DFT results

Calculations on the H interstitial in KCu3Te2 in C2/m, no. 12 (in the growth limit that most favours this defect) with r²SCAN with HSE06 band edges yield a ΔEf(q = +1) with the Fermi energy at the VBM of 1.64 eV, a ΔEf(q = 0) with the Fermi energy at the VBM of 1.50 eV and a ΔEf(q = -1) with the Fermi energy at the VBM of 1.68 eV.
With r²SCAN+rVV10, we obtain for C14H10MnN6Ni in C2/m, no. 12 an E_hull of 228 meV atom⁻¹, a cohesive energy Ec of 5.24 eV atom⁻¹ and a density of 1.68 g/cc.
With r²SCAN+rVV10, we obtain for a (01-1)-oriented Sm(NH2SO3)3·2H2O surface in P-1, no. 2 (O (out of HO) termination above H, H (out of HO) and O) (remark: 4f levels left out) a computed electronic band gap of the surface of 5.79 eV.
Calculations on a (100)-oriented BiInS surface in C2/m, no. 12 (S termination above Bi, from the bulk band edges) with HSE06 hybrid DFT yield an E_vac − E_VBM of 5.0 eV.
With HSE06 hybrid DFT, we obtain for N on In's site in InGaN2 in Pmc21 a charge-state transition level (+2/0) referenced to the VBM of 0.85 eV and a charge-state transition level (+2/0) under the CBM of 0.74 eV.
Calculations on AuSO4 in Pbca with HSE06 hybrid DFT yield a computed monolayer energy gap of 3.24 eV.
Calculations on the complex formed by a vanadium-on-Si substitution and a vacancy on the Si sublattice in 4H-carborundum with HSE06 hybrid DFT (remark: V_Si–v_Si(-4) may not be converged; V_Si–v_Si can rearrange into a lower defect) yield a spin magnetic moment in the -4 charge state of 1 μ_B.
With r²SCAN with HSE06 band edges, we obtain for a native Rb interstitial in Rb2ThF6 in P-62m, no. 189 (remark: further charges may be stable) a number of unpaired electrons in the +1 charge state of 0.00 and a number of unpaired electrons in the 0 charge state of 1.
Calculations on a (10-10)-oriented HfSn2 surface in P6222, no. 180 (2 Sn termination above Sn) with r2SCAN meta-GGA yield a vacuum work function of 4.2 eV.
Calculations on a (10-10)-oriented chromium dinitride surface in P63/mmc, no. 194 (Cr termination above 4 N) with r2SCAN meta-GGA yield an average surface stress (fxx + fyy)/2 (positive in tension) of 0.0 N/m.
Calculations on an O-on-N substitution in cubic tricopper nitride with DD-RSH-CAM yield a charge-state transition level (+1/0) referenced to the VBM of 1.26 eV and a charge-state transition level (+1/0) under the CBM of 0.02 eV.
Calculations on a C-on-O substitution in lithium orthogermanate in Cmcm, no. 63 (on the 8g position, fractional coordinates 0.2, 0.54, 0.25) with r²SCAN with HSE06 band edges (remark: further charges may be stable) yield an emission linewidth at 300 K for electron capture by the +2 charge state of 0.85 eV.